Computed values

At the r²SCAN+rVV10//rev-vdW-DF2 level, SiH2F* → SiHF* + H* on the Si-terminated C54-TiSi2(111) surface (remark: not checked against measurements) shows a reaction energy (each species adsorbed separately) of -0.32 eV. At the HSE06-D3(BJ)//r²SCAN+rVV10 level, the etch reaction LaF3(s) + 2 HCOOH(g) → LaF(HCOO)2(g) + 2 HF(g) of solid LaF3 (space group P-3c1) (remark: only r2SCAN+rVV10 has a lab check's verdict) shows an overall reaction energy per atom removed of 4.10 eV. At the HSE06 on r²SCAN geometries level, an O atom (bonded to 2 In, 1 Ga and 1 Zn; 3.80 Å from the defect) at an O vacancy holding two H (charge +2; as one H on metal and a hydroxyl; the missing O was bonded to 2 In, 1 Ga and 1 Zn; nearest metals Ga at 1.9 Å, In at 2.2 Å, In at 2.6 Å, Zn at 2.6 Å and Zn at 3.5 Å) in low-density amorphous InGaZnO4 (4.75 g/cm³) (remark: such values missed their lab check; a learned potential made the glass) shows a quadrupole coupling C_Q of ¹⁷O of 4.30 MHz. According to binary-encounter-Bethe (BEB) theory on Hartree-Fock orbitals with an ωB97M-V threshold, gaseous Nb(OEt)5 (name: pentaethoxoniobium) (remark: not checked against measurements; Hartree-Fock's electronic state may differ from DFT's) has a total electron-impact ionization cross section at 10 eV of 0.164 Å², a total electron-impact ionization cross section at 12 eV of 0.864 Å², a total electron-impact ionization cross section at 15 eV of 3.41 Å², a total electron-impact ionization cross section at 20 eV of 10.9 Å², a total electron-impact ionization cross section at 30 eV of 23.2 Å² and a total electron-impact ionization cross section at 50 eV of 34.5 Å². According to r²SCAN+rVV10 on rescaled rev-vdW-DF2 geometries, a substitutional N impurity at a lattice site 2.2 Å beneath the (0001) surface of Ti (structural relaxation displaces nitrogen from the site) (remark: the same calculation in rev-vdW-DF2 missed its lab check on pure metals; magnetic, but relaxed without spin; metastable, as a structure with a displaced host atom lies over 1 eV lower) has a substitution energy (N taken from gaseous NH3 minus 3/2 H2, Ti returned to solid Ti) of -0.52 eV and a segregation energy (from the like site 4.5 Å deep, negative if this site is favored) of -0.05 eV. At the DFT-HSE06 level, 1T-ZrSe2 (monolayer, free-standing), defect: V_Zr (remark: one charge is never the lowest in HSE06 (negative U); such values missed their lab check) shows a transition level above valence band (0/-1) of 1.22 eV, a transition level below conduction band (0/-1) of -0.01 eV, a transition level relative to the vacuum level (0/-1) of -4.96 eV, a transition level above valence band (-1/-2) of 0.74 eV, a transition level below conduction band (-1/-2) of 0.47 eV and a transition level relative to the vacuum level (-1/-2) of -5.44 eV. At the DFT-r2SCAN level, a Zn atom (bonded to 4 O; 3.52 Å from the defect) at an O vacancy holding two H (charge 0; as two H on metals; the missing O was bonded to 2 In and 1 Ga; nearest metals In at 1.8 Å, Ga at 1.8 Å, In at 2.3 Å, Ga at 3.1 Å and Ga at 3.2 Å) in a-In–Ga–Zn–O with cation ratio In:Ga:Zn = 1:3:2 (remark: such values missed their lab check; a learned potential made the glass) shows a quadrupole coupling C_Q of ⁶⁷Zn of 15.7 MHz and a field-gradient asymmetry η of 0.84. According to DFT (LDA), wurtzite Al0.75Sc0.25N with Zn on 4.17% of the cation sites and Zr on 4.17% of the cation sites (stress-free, one quasi-random Al32Sc12Zr2Zn2N48 cell, single domain) (remark: the same calculation in r2SCAN+rVV10 missed its lab check) has a piezoelectric constant d33 of 25.0 pm/V, a piezoelectric constant d31 of -9.1 pm/V, a piezoelectric constant d15 of -3.3 pm/V and a piezoelectric constant d33,f of a clamped film (along c) of 12.81 pm/V. At the r²SCAN on r²SCAN+rVV10 geometries level, a C atom (in CO; bonded to O, and to Ru of the surface) of the adsorbed product of the step Ni(CO)4 → Ni(CO)3* + CO* on clean Ru(0001) (at a coverage of 0.99/nm²) (remark: the product may have lower forms) shows a Bader charge of C (ground state) of 0.90 e, a Bader charge of C (with the core hole, counting its charge) of 0.22 e and an adsorbate's gain of Bader electrons with the core hole (which overstates the charge transfer) of 1.09. According to scalar-relativistic PBE0, an isolated pair of neutral Kr and Zr atoms (lowest electronic state found, relative to the separate atoms) (remark: not checked against measurements) has an interaction energy (0.3 Å apart) of 9080.7 eV, an interaction energy (0.35 Å apart) of 6067.7 eV, an interaction energy (0.4 Å apart) of 4227.5 eV, an interaction energy (0.45 Å apart) of 3080.1 eV, an interaction energy (0.5 Å apart) of 2244.8 eV and an interaction energy (0.6 Å apart) of 1204.7 eV. At the ωB97M-V//PBE0-D3(BJ) level, the gas-phase reaction Rh(iPr-amd)(CO)2 + NH3 → Rh(NH2)(CO)2 + HiPr-amd (iPr-amd: N,N'-diisopropylacetamidinato) (remark: not checked against measurements) shows a reaction enthalpy at 298 K of 143.8 kJ/mol, a Gibbs energy of reaction at 298 K and 1 bar of 129 kJ/mol, a Gibbs energy of reaction at 500 K and 1 bar of 116 kJ/mol and a Gibbs energy of reaction at 700 K and 1 bar of 103 kJ/mol. At the optB88-vdW//rev-vdW-DF2 level, the reaction Ta(CH3NCH2)(N(CH3)2)* → Ta(N(CH3)2)* + CH3NCH2* on Al-terminated Al3Ta(110) (remark: the same calculation in rev-vdW-DF2 missed its lab check; a much lower path may exist) shows an activation barrier from the adsorbed reactant of 1.94 eV. At the ωB97M-V/C-PCM//B3LYP-D4 with no outer waters level, [Co(H2O)6]^3+ + CH2N5^- <=> [Co(CH2N5)(H2O)5]^2+ + H2O (aqueous) (ligand, in any protonation state: 5-aminotetrazolate) (remark: the same calculation in ωB97M-V/SMD missed its lab check; a ligand is largely a radical, so the oxidation state is only formal) shows a log10 of the binding constant at 25 °C of 38.7. According to ωB97X-D3(BJ), the gas-phase reaction of IrF6 with HN(CH3)2 to form Ir(N(CH3)2)F5 by proton transfer and HF elimination (remark: spin-contaminated) has an activation entropy at 298 K and 1 bar (from separated reactants, doublet path) of -132.2 J/(mol K) and a zero-point contribution to the activation enthalpy (from separated reactants, doublet path) of -9.3 kJ/mol. According to PW6B95-D3(BJ)//ωB97X-D3(BJ), an intermediate of the gas-phase ligand exchange Cu(hfac)(vtms) + AlH3 → CuH(vtms) + AlH2(hfac) (singlet, with both the old and the new bonds; hfac: hexafluoroacetylacetonate, vtms: vinyltrimethylsilane, SiC5H12) (remark: not checked against measurements) has an enthalpy at 298 K relative to the separated reactants of -146.9 kJ/mol. At the DFT-HSE06 level, C-site S in 4H-silicon carbide (lowest formation energy configuration for each q) (remark: not checked against measurements) shows a change in formation energy at a hydrostatic volume change of -1.5% (charge +2, Fermi level at the valence band top) of 210 meV, a change in formation energy at a hydrostatic volume change of +1.5% (charge +2, Fermi level at the valence band top) of -205 meV, a change in formation energy at -2% biaxial strain in the (001) plane (charge +2, Fermi level at the valence band top) of 679 meV, a change in formation energy at +2% biaxial strain in the (001) plane (charge +2, Fermi level at the valence band top) of -311 meV, a change in formation energy at -1% strain under uniaxial stress along [100] in the most favourable orientation (charge +2, Fermi level at the valence band top) of 235 meV and a change in formation energy at +1% strain under uniaxial stress along [100] in the most favourable orientation (charge +2, Fermi level at the valence band top) of -28 meV.